LC-ωPBE-D3(BJ)/SMD//B3LYP-D4 run on the aqueous cleavage of the Si-O bond of SiF3-OAs(OH)2 (a cluster model of arsenic-doped oxide) by OH⁻, 3 further explicit waters, etchant at 1 mol/L, an alternative to the lowest path found, associative path (remark: this method missed its lab check) finished: Gibbs energy barrier at 25 °C (largest rise from the reactants or any minimum reached first) = 62.5 kJ/mol
ωB97M-V/C-PCM//B3LYP-D4 run on aqueous cleavage of the Si-O bond of Si(C3H7)(OH)2-OSiH3 (a cluster model of a low-k film or a silane's monolayer) by water, 3 further explicit waters, in pure water, an alternative to the lowest path found, associative path (remark: this method missed its lab check) finished: Gibbs energy barrier at 25 °C (largest rise from the reactants or any minimum reached first) = 124.2 kJ/mol
PBE0-D3(BJ)/SMD//B3LYP-D4 run on Si–N bond cleavage by aqueous H2PO4⁻ in the silicon nitride cluster model Si(OH)3-N(SiH3)2, 3 further explicit waters, etchant at 1 mol/L, an alternative to the lowest path found, associative path (remark: this method missed its lab check; ωB97M-V's Si-N barriers are far below those from measured etch rates) finished: Gibbs energy barrier at 25 °C (largest rise from the reactants or any minimum reached first) = 66.0 kJ/mol
LC-ωPBE-D3(BJ)/SMD//B3LYP-D4 run on cleavage of the Si–H bond in the SiGe cluster model Si(GeH3)(OH)2–H by HF in aqueous solution, 3 further explicit waters, etchant at 1 mol/L, associative path (remark: this method missed its lab check) finished: Gibbs energy barrier at 25 °C (largest rise from the reactants or any minimum reached first) = 72.4 kJ/mol, log10 of the Eyring rate per bond in s⁻¹ (25 °C, 1 mol/L of etchant) = 0.1
LC-ωPBE-D3(BJ)/SMD//B3LYP-D4 run on breaking of the V-O bond in a cluster model of V2O5, VO(OH)2-OVO(OH)2, on reaction with OH⁻ in the aqueous phase, 3 further explicit waters, etchant at 1 mol/L, hydrolysis (remark: this method missed its lab check; the metal has fewer neighbors than in many solids, so may react far more easily than its film; the metal may hold too few waters; ωB97M-V's barriers on metals are below measured ones; forms with a further bridge, which can be much lower, were left out) finished: Gibbs energy barrier at 25 °C (largest rise from the reactants or any minimum reached first) = 39.5 kJ/mol, log10 of the Eyring rate per bond in s⁻¹ (25 °C, 1 mol/L of etchant) = 5.9
PBE0-D3(BJ)/SMD//B3LYP-D4 run on Si(GeH3)(OH)2-GeH3 + H2SO5 reaction in water (Si–Ge bond oxidation, cluster model of SiGe), 3 further explicit waters, etchant at 1 mol/L, its parts already together, one-step oxidation (remark: this method missed its lab check; a structure keeps a stray imaginary mode; ωB97M-V's barriers for Ge and SiGe are far above those from measured etch rates) finished: Gibbs energy barrier at 25 °C (largest rise from the reactants or any minimum reached first) = 78.8 kJ/mol, log10 of the Eyring rate per bond in s⁻¹ (25 °C, 1 mol/L of preassociated etchant) = -1.0
LC-ωPBE-D3(BJ)/SMD//B3LYP-D4 run on hydrolysis of the Ga–As bond in the GaAs cluster model Ga(OH)2(H2O)-AsH2 by H2O in aqueous solution, no further explicit waters, etchant at 1 mol/L, hydrolysis (remark: this method missed its lab check; the metal has fewer neighbors than in many solids, so may react far more easily than its film; the metal may hold too few waters; ωB97M-V's barriers on metals are below measured ones) finished: Gibbs energy barrier at 25 °C (largest rise from the reactants or any minimum reached first) = 84.0 kJ/mol, log10 of the Eyring rate per bond in s⁻¹ (25 °C, in pure water) = -1.9
LC-ωPBE-D3(BJ)/SMD//B3LYP-D4 run on the aqueous cleavage of the Si-O bond of Si(OH)2-O in the ring Si(OH)2O(Si(OH)2O)2 (a cluster model of strained SiO2) by water (helped by H3PO4), 3 further explicit waters, etchant at 1 mol/L, associative path (remark: this method missed its lab check) finished: Gibbs energy barrier at 25 °C (largest rise from the reactants or any minimum reached first) = 68.0 kJ/mol, log10 of the Eyring rate per bond in s⁻¹ (25 °C, 1 mol/L of etchant) = 0.9
r2SCAN-D4/SMD//B3LYP-D4 run on OH⁻-mediated Si–O bond breaking with N(CH3)4⁺ participation in the SiO2 model compound Si(OH)3-OSi(OH)3 in water, 3 further explicit waters, etchant at 1 mol/L, its parts already together, associative path (remark: this method missed its lab check) finished: Gibbs energy barrier at 25 °C (largest rise from the reactants or any minimum reached first) = 53.5 kJ/mol, log10 of the Eyring rate per bond in s⁻¹ (25 °C, 1 mol/L of preassociated etchant) = 3.4
LC-ωPBE-D3(BJ)/SMD//B3LYP-D4 run on aqueous-phase Si–N bond breaking by H2SO4 in silicon nitride modeled by the Si(NHSiH3)2(OH)-NHSiH3 cluster, 3 further explicit waters, etchant at 1 mol/L, its parts already together, an alternative to the lowest path found, associative path (remark: this method missed its lab check; ωB97M-V's Si-N barriers are far below those from measured etch rates) finished: Gibbs energy barrier at 25 °C (largest rise from the reactants or any minimum reached first) = 24.5 kJ/mol
r2SCAN-D4/SMD//B3LYP-D4 run on SiH(GeH3)(SiH3)-GeH3 + H2O2 reaction in water (Si–Ge bond oxidation, cluster model of SiGe), 3 further explicit waters, etchant at 1 mol/L, an alternative to the lowest path found, one-step oxidation (remark: this method missed its lab check; ωB97M-V's barriers for Ge and SiGe are far above those from measured etch rates) finished: Gibbs energy barrier at 25 °C (largest rise from the reactants or any minimum reached first) = 90.5 kJ/mol
LC-ωPBE-D3(BJ)/SMD//B3LYP-D4 run on aqueous cleavage of the Sn-O bond of Sn(OH)3-OGa(OH)2(H2O) (a cluster model of an oxide of In, Ga, Zn or Sn, such as IGZO or ITO) by HF2⁻, 3 further explicit waters, etchant at 1 mol/L, an alternative to the lowest path found, a path on which the metal first binds the new group (remark: this method missed its lab check; the metal has fewer neighbors than in many solids, so may react far more easily than its film; the metal may hold too few waters; ωB97M-V's barriers on metals are below measured ones; forms with a further bridge, which can be much lower, were left out) finished: Gibbs energy barrier at 25 °C (largest rise from the reactants or any minimum reached first) = 54.8 kJ/mol
ωB97M-V/C-PCM//B3LYP-D4 run on aqueous oxidation of the Si-Si bond of SiF-Si at a corner of a ten-atom cage cut from silicon and capped with H, as on a (111) face (a cluster model of silicon) by peracetic acid, 3 further explicit waters, etchant at 1 mol/L, multistep oxidation (remark: this method missed its lab check) finished: Gibbs energy barrier at 25 °C (largest rise from the reactants or any minimum reached first) = 107.7 kJ/mol, log10 of the Eyring rate per bond in s⁻¹ (25 °C, 1 mol/L of etchant) = -6.1
DLPNO-CCSD(T)/CBS//B3LYP-D4 plus ωB97M-V/SMD solvation run on reaction of SiH2(SiH3)-SiH3 with H2O2/NH3 in water (Si-Si bond oxidation, silicon cluster model), 3 further explicit waters, etchant at 1 mol/L, its parts already together, multistep oxidation (remark: this method missed its lab check) finished: Gibbs energy barrier at 25 °C (largest rise from the reactants or any minimum reached first) = 85.4 kJ/mol, log10 of the Eyring rate per bond in s⁻¹ (25 °C, 1 mol/L of preassociated etchant) = -2.2
r2SCAN-D4/SMD//B3LYP-D4 run on H3O⁺-assisted cleavage of the Si–N bond of Si(NH2)3-NH2 (a Si3N4 model cluster) by H3PO4 in water, 3 further explicit waters, etchant at 1 mol/L, its parts already together, associative path (remark: this method missed its lab check; probably overstates the barrier, as another protonated group would leave first; ωB97M-V's Si-N barriers are far below those from measured etch rates) finished: Gibbs energy barrier at 25 °C (largest rise from the reactants or any minimum reached first, even off the path) = 86.9 kJ/mol, log10 of the Eyring rate per bond in s⁻¹ (25 °C, 1 mol/L of preassociated etchant) = -2.4
PBE0-D3(BJ)/SMD//B3LYP-D4 run on aqueous cleavage of the In-O bond of In(OH)2(H2O)-OGa(OH)2(H2O) (a cluster model of an oxide of In, Ga, Zn or Sn, such as IGZO or ITO) by oxalic acid, 3 further explicit waters, etchant at 1 mol/L, a path on which the metal first binds the new group (remark: this method missed its lab check; the metal has fewer neighbors than in many solids, so may react far more easily than its film; the metal may hold too few waters; ωB97M-V's barriers on metals are below measured ones; forms with a further bridge, which can be much lower, were left out) finished: Gibbs energy barrier at 25 °C (largest rise from the reactants or any minimum reached first) = 63.5 kJ/mol, log10 of the Eyring rate per bond in s⁻¹ (25 °C, 1 mol/L of etchant) = 1.7
DLPNO-CCSD(T)/CBS//B3LYP-D4 plus ωB97M-V/SMD solvation run on breaking of the Ge-Si bond in a cluster model of SiGe, GeH2(OH)-SiH3, on reaction with OH⁻ in the aqueous phase, 3 further explicit waters, etchant at 1 mol/L, associative path (remark: this method missed its lab check; ωB97M-V's barriers for Ge and SiGe are far above those from measured etch rates) finished: Gibbs energy barrier at 25 °C (largest rise from the reactants or any minimum reached first) = 96.3 kJ/mol, log10 of the Eyring rate per bond in s⁻¹ (25 °C, 1 mol/L of etchant) = -4.1
r2SCAN-D4/SMD//B3LYP-D4 run on the aqueous oxidation of the Si-Si bond of Si(SiH3)2(OH)-SiH3 (a cluster model of silicon) by H2O2 with F⁻, 3 further explicit waters, etchant at 1 mol/L, its parts already together, multistep oxidation (remark: this method missed its lab check) finished: Gibbs energy barrier at 25 °C (largest rise from the reactants or any minimum reached first) = 51.9 kJ/mol, log10 of the Eyring rate per bond in s⁻¹ (25 °C, 1 mol/L of preassociated etchant) = 3.7
ωB97M-V/C-PCM//B3LYP-D4 run on HO2⁻-induced Si–O scission in SiF3-OSiH3 (a cluster mimicking SiO2) in aqueous medium via a pathway that preserves the reagent's O–O bond, 3 further explicit waters, etchant at 1 mol/L, associative path (remark: this method missed its lab check) finished: Gibbs energy barrier at 25 °C (largest rise from the reactants or any minimum reached first, even off the path) = 66.9 kJ/mol, log10 of the Eyring rate per bond in s⁻¹ (25 °C, 1 mol/L of etchant) = 1.1
r2SCAN-D4/SMD//B3LYP-D4 run on aqueous cleavage of the Si-O bond of Si(OCH3)2(CH2OC(O)(CH2CH2CH3))-OCH3 by OH⁻, 3 further explicit waters, etchant at 1 mol/L, associative path (remark: this method missed its lab check) finished: Gibbs energy barrier at 25 °C (largest rise from the reactants or any minimum reached first) = 56.4 kJ/mol, log10 of the Eyring rate per bond in s⁻¹ (25 °C, 1 mol/L of etchant) = 2.9
DLPNO-CCSD(T)/CBS//B3LYP-D4 plus ωB97M-V/SMD solvation run on the aqueous cleavage of the Si-Sn bond of SiH2(OH)-SnH3 (a cluster model of SiGeSn) by OH⁻, 3 further explicit waters, etchant at 1 mol/L, an alternative to the lowest path found, direct path with no adduct (remark: this method missed its lab check) finished: Gibbs energy barrier at 25 °C (largest rise from the reactants or any minimum reached first) = 65.4 kJ/mol
r2SCAN-D4/SMD//B3LYP-D4 run on aqueous-phase Si–N bond breaking by HF in silicon nitride modeled by the Si(NH2)2F-NHSiH3 cluster, 4 further explicit waters, etchant at 1 mol/L, an alternative to the lowest path found, associative path (remark: this method missed its lab check; ωB97M-V's Si-N barriers are far below those from measured etch rates) finished: Gibbs energy barrier at 25 °C (largest rise from the reactants or any minimum reached first) = 59.2 kJ/mol
r2SCAN-D4/SMD//B3LYP-D4 run on the aqueous cleavage of the Si-O bond of Si(CH3)(OH)2-OSiH3 (a cluster model of a low-k organosilicate) by H3PO4, 3 further explicit waters, etchant at 1 mol/L, an alternative to the lowest path found, associative path (remark: this method missed its lab check; a structure keeps a stray imaginary mode) finished: Gibbs energy barrier at 25 °C (largest rise from the reactants or any minimum reached first) = 81.3 kJ/mol
LC-ωPBE-D3(BJ)/SMD//B3LYP-D4 run on Si–O bond-breaking reaction of water with Si(OSiH3)F2-OSiH3 (a cluster mimicking SiO2) promoted by F⁻(aq), 3 further explicit waters, etchant at 1 mol/L, associative path (remark: this method missed its lab check) finished: Gibbs energy barrier at 25 °C (largest rise from the reactants or any minimum reached first) = 47.6 kJ/mol, log10 of the Eyring rate per bond in s⁻¹ (25 °C, 1 mol/L of etchant) = 4.5
ωB97M-V/C-PCM//B3LYP-D4 run on aqueous cleavage of the Si-O bond of SiF3-OSi(CH3)3 (a cluster model of a silylated oxide or low-k film) by water, 3 further explicit waters, in pure water, associative path (remark: this method missed its lab check; a lower path may exist) finished: Gibbs energy barrier at 25 °C (largest rise from the reactants or any minimum reached first) = 79.8 kJ/mol, log10 of the Eyring rate per bond in s⁻¹ (25 °C, in pure water) = -1.2
LC-ωPBE-D3(BJ)/SMD//B3LYP-D4 run on aqueous germanium–germanium bond oxidation in the Ge(GeH3)3–GeH3 cluster model of Ge with HO2⁻ as the oxidant, 3 further explicit waters, etchant at 1 mol/L, multistep oxidation (remark: this method missed its lab check; ωB97M-V's barriers for Ge and SiGe are far above those from measured etch rates) finished: Gibbs energy barrier at 25 °C (largest rise from the reactants or any minimum reached first) = 148.0 kJ/mol, log10 of the Eyring rate per bond in s⁻¹ (25 °C, 1 mol/L of etchant) = -13.1
DLPNO-CCSD(T)/CBS//B3LYP-D4 plus ωB97M-V/SMD solvation run on aqueous oxidation of the Si-H bond of Si(NH2)3-H (a cluster model of hydrogen-rich nitride or polysilazane) by HO2⁻, 3 further explicit waters, etchant at 1 mol/L, multistep oxidation (remark: this method missed its lab check) finished: Gibbs energy barrier at 25 °C (largest rise from the reactants or any minimum reached first) = 50.0 kJ/mol, log10 of the Eyring rate per bond in s⁻¹ (25 °C, 1 mol/L of etchant) = 4.0
r2SCAN-D4/SMD//B3LYP-D4 run on aqueous cleavage of the Si-O bond of SiH3-OSiH3 (a cluster model of hydrogen silsesquioxane) by acid hydrolysis with H3O⁺, 3 further explicit waters, etchant at 1 mol/L, associative path (remark: this method missed its lab check; probably too high, as the hydronium must stay beside the bond) finished: Gibbs energy barrier at 25 °C (largest rise from the reactants or any minimum reached first) = 71.6 kJ/mol, log10 of the Eyring rate per bond in s⁻¹ (25 °C, 1 mol/L of etchant) = 0.3
r2SCAN-D4/SMD//B3LYP-D4 run on splitting of the germanium–hydrogen bond of GeH2(SiH3)–H (a cluster mimicking SiGe) by the HF2⁻ anion in water, 3 further explicit waters, etchant at 1 mol/L, direct path with no adduct (remark: this method missed its lab check; ωB97M-V's barriers for Ge and SiGe are far above those from measured etch rates) finished: Gibbs energy barrier at 25 °C (largest rise from the reactants or any minimum reached first) = 117.2 kJ/mol, log10 of the Eyring rate per bond in s⁻¹ (25 °C, 1 mol/L of etchant) = -7.7
r2SCAN-D4/SMD//B3LYP-D4 run on HBr-mediated In–P bond scission in the InP model cluster InCl2(H2O)-PH2 in water, 3 further explicit waters, etchant at 1 mol/L, its parts already together, a path on which the metal first binds the new group (remark: this method missed its lab check; the metal has fewer neighbors than in many solids, so may react far more easily than its film; the metal may hold too few waters; ωB97M-V's barriers on metals are below measured ones) finished: Gibbs energy barrier at 25 °C (largest rise from the reactants or any minimum reached first) = 36.9 kJ/mol, log10 of the Eyring rate per bond in s⁻¹ (25 °C, 1 mol/L of preassociated etchant) = 6.3
ωB97M-V/SMD//B3LYP-D4 run on Si-O bond breaking by HF(aq) plus H3O⁺(aq) in SiO2 modeled as a SiF3-OSi(OH)2F cluster, 3 further explicit waters, etchant at 1 mol/L, its parts already together, an alternative to the lowest path found, associative path (remark: this method missed its lab check) finished: Gibbs energy barrier at 25 °C (largest rise from the reactants or any minimum reached first) = 41.1 kJ/mol
LC-ωPBE-D3(BJ)/SMD//B3LYP-D4 run on aqueous reaction Si(NHSiH3)3-NH2 + HF + HCl (Si–N cleavage, silicon nitride cluster model), 3 further explicit waters, etchant at 1 mol/L, its parts already together, associative path (remark: this method missed its lab check; ωB97M-V's Si-N barriers are far below those from measured etch rates) finished: Gibbs energy barrier at 25 °C (largest rise from the reactants or any minimum reached first) = 42.7 kJ/mol, log10 of the Eyring rate per bond in s⁻¹ (25 °C, 1 mol/L of preassociated etchant) = 5.3